crystal & method & remark & forward activation barrier from the adsorbed reactant [eV] & transition-state energy relative to the gas-phase reactant [eV] \\
\hline
bond scission of adsorbed SiH$_2$Cl$_2$ that gives SiHCl$_2$* and H* on copper (111) & rev-vdW-DF2 & this method missed its lab check & 0.03 & -0.41 \\